Computed values

1. Rb3InI4 (Cmmm): DFT-r2SCAN formation energy -1.54 eV/atom